First-principles data

We ran HSE on Cu₂CaSiAs (I4mm) and found that its ΔHf is -0.52 eV/atom.
We ran MS-PBEl on Rh2CuAl2 (P3m1) and found that its ΔHf is -0.54 eV/atom.
When K₃H₂F (I4/mmm) is calculated with TPSS (remark: doubtful: it includes the strain energy of another functional's geometry), the ΔHf is -1.04 eV/atom.
When ZrIrCuIn (F-43m) is calculated with PET-MAD-S 1.6 (machine-learned potential), the ΔHf is -0.50 eV/atom.
When Lu3ScS8 (P1) is calculated with HSE (remark: doubtful: it includes the strain energy of another functional's geometry), the ΔHf is -1.80 eV/atom.
We ran SOGGA on HfCu₂Ba₂Se₄S (Cm) and found that its ΔHf is -1.32 eV/atom.
When Zr2ZnAl (P4/mmm) is calculated with r²SCAN, the ΔHf is -0.39 eV/atom.
When Co₄Ru₂ScZrC₂ (I4/mmm) is calculated with DFT-LDA (remark: doubtful: it includes the strain energy of another functional's geometry), the ΔHf is -0.35 eV/atom.
We ran r2SCAN+rVV10 on BaSr2CoSi2O8 (P-3m1) and found that its ΔHf is -3.03 eV/atom.
We ran GGA-PBEsol on Zr3RhNi2 (P4/mmm) and found that its ΔHf is -0.49 eV/atom.
We ran GAM on AuNiRu₄ (P4/mmm) and found that its ΔHf is 0.24 eV/atom.
We ran r2SCAN-L on InPd₂Sr (P6₃/mmc) (remark: doubtful: it includes the strain energy of another functional's geometry) and found that its ΔHf is -0.66 eV/atom.
When GaMgLiO₃ (Imm2) is calculated with r2SCAN+rVV10 (remark: doubtful: it includes the strain energy of another functional's geometry), the ΔHf is -2.52 eV/atom.
We ran GGA-PBEsol on HfAgInSn (Pmmm) and found that its ΔHf is -0.19 eV/atom.
We ran optB86b-vdW on MgZnCdGe3As6 (P1) (remark: doubtful: it includes the strain energy of another functional's geometry) and found that its ΔHf is -0.09 eV/atom.
When NbSi₅C₆ (P3m1) is calculated with HSE (remark: doubtful: it includes the strain energy of another functional's geometry), the ΔHf is -0.14 eV/atom.